Computed values

crystal; space group; theory; result
Ge2Zn2STe3; P4/mmm; vdW-DF2; density of states within about 0.2 eV of the Fermi level 0.388 states/eV per atom
Sc4AlC2Pb; P-6m2; r2SCAN-L; volume 18.1 Å³ per atom
CaLa2ZrO6; R-3; MACE-MPA-0 (machine-learned potential); bulk modulus 86 GPa
Pt8Cu; I4/mmm; GGA-PBEsol; "elastic constant C33 355.2 GPa; elastic constant C44 106.8 GPa; Poisson's ratio (Hill average) 0.359; longitudinal speed of sound in a polycrystal 4.371 km/s; transverse speed of sound in a polycrystal 2.047 km/s; elastic Debye temperature 280.4 K"
Hf2TaMoS8; P3m1; HSE; density of states within about 0.4 eV of the Fermi level 0.234 states/eV per atom
MgScBi; P4/nmm; SG4; "density of states within about 0.2 eV of the Fermi level 0.893 states/eV per atom; shear modulus (Hill average) 20.60 GPa; Young's modulus (Hill average) 54.08 GPa; elastic constant C11 77.27 GPa; elastic constant C12 14.93 GPa; elastic constant C13 40.13 GPa"
V11Co; Immm; MEAM (force field); "shear modulus (Hill average) 52.43 GPa; Young's modulus (Hill average) 141.7 GPa; Poisson's ratio (Hill average) 0.351; longitudinal speed of sound in a polycrystal 5.994 km/s; transverse speed of sound in a polycrystal 2.872 km/s; elastic Debye temperature 404.0 K"
Sc2BiSbSe6; Cm; rVV10; mean electron effective mass 0.42 electron masses